Simulation summary

Cu1 Rh1 Se4 [P2/m] | r²SCAN | elastic tensor component C46 -5.4 GPa
C4H20B20Te4 [P-1] | r2SCAN+rVV10 | elastic tensor component C24 4.1 GPa | elastic tensor component C25 -1.5 GPa | elastic tensor component C26 -1.3 GPa | elastic tensor component C34 3.5 GPa | elastic tensor component C35 -2.5 GPa | elastic tensor component C36 -2.7 GPa
Y4Ir13Si9 [Pmmn] | r²SCAN | elastic tensor component C44 94.2 GPa | elastic tensor component C55 92.8 GPa | elastic tensor component C66 107 GPa
Ba3 Rh4 Zn2 [C2/m] | r²SCAN | elastic tensor component C46 3.1 GPa
C10H14O5 [P-1] | r2SCAN+rVV10 | elastic tensor component C11 44.0 GPa | elastic tensor component C12 10.4 GPa | elastic tensor component C13 10.2 GPa | elastic tensor component C22 27.8 GPa | elastic tensor component C23 8.9 GPa | elastic tensor component C33 14.6 GPa
Ag2 As1 S4 Te1 [P1] | r2SCAN+rVV10 | elastic tensor component C24 3.2 GPa | elastic tensor component C25 1.8 GPa | elastic tensor component C26 4.9 GPa | elastic tensor component C34 0.1 GPa | elastic tensor component C35 3.5 GPa | elastic tensor component C36 1.0 GPa
Ba2 F1 Nb1 O9 P2 [P21] | r²SCAN | elastic tensor component C44 48.7 GPa | elastic tensor component C55 15.5 GPa | elastic tensor component C66 22.0 GPa | elastic tensor component C15 1.1 GPa | elastic tensor component C25 3.0 GPa | elastic tensor component C35 2.2 GPa
Ag6 Al6 Y1 [Immm] | r²SCAN | elastic tensor component C11 144 GPa | elastic tensor component C12 67.9 GPa | elastic tensor component C13 69.7 GPa | elastic tensor component C22 201 GPa | elastic tensor component C23 51.9 GPa | elastic tensor component C33 173 GPa
ZnCl2 [Pna21] | r2SCAN+rVV10 | elastic tensor component C44 9.9 GPa | elastic tensor component C55 6.6 GPa | elastic tensor component C66 11.0 GPa
Au1 Mn2 N1 [P21/m] | r²SCAN | elastic tensor component C44 62.2 GPa | elastic tensor component C55 21.9 GPa | elastic tensor component C66 60.8 GPa | elastic tensor component C15 2.5 GPa | elastic tensor component C25 14.4 GPa | elastic tensor component C35 -9.5 GPa
ordered CdTe0.5Se0.5 [P-4m2] | r2SCAN+rVV10 | elastic tensor component C11 71.7 GPa | elastic tensor component C12 30.2 GPa | elastic tensor component C13 42.4 GPa | elastic tensor component C33 57.4 GPa | elastic tensor component C44 19.5 GPa | elastic tensor component C66 8.1 GPa
Y2Ag4Zn3 [Fmmm] | r²SCAN (remark: elastically unstable) | elastic tensor component C11 157 GPa | elastic tensor component C12 57.1 GPa | elastic tensor component C13 49.9 GPa | elastic tensor component C22 155 GPa | elastic tensor component C23 65.7 GPa | elastic tensor component C33 155 GPa